Calculated properties

* gaseous GaCl(NMe3), name: chloro(trimethylamine)gallium: PBE0-D3(BJ)//ωB97X-D3(BJ) (remark: not checked against measurements) first vertical ionization energy 8.13 eV, AIE 7.58 eV
* gaseous PtF4, name: platinum tetrafluoride: PBE0-D3(BJ)//ωB97X-D3(BJ) (remark: not checked against measurements) first vertical ionization energy 12.64 eV, AIE 12.46 eV, vertical electron affinity EA_v 4.81 eV, AEA 5.07 eV, vertical detachment energy of the anion 5.32 eV
* gaseous GeH2Me2, name: dimethylgermane: r²SCAN-D4//ωB97X-D3(BJ) (remark: not checked against measurements) first vertical ionization energy 10.44 eV, AIE 9.44 eV
* gaseous BBr, name: boron monobromide: r²SCAN-D4//ωB97X-D3(BJ) (remark: this method's mean absolute error is over its lab check's limit) first vertical ionization energy 9.54 eV